DFT results

formula	symmetry	case	functional	result
WC gate on 2.6 nm HfO$_{2}$ with a 0.7 nm SiO$_{2}$ interfacial layer and 2 Re in the atomic plane of contact	-	-	Tsu-Esaki tunnelling with the PBEsol/HSE06 barrier and PBEsol band mass	log10 of the gate leakage -7.40 A/cm²
PdRuY$_{2}$	No. 225	(110)-oriented surface	r²SCAN+rVV10	work function 3.65 eV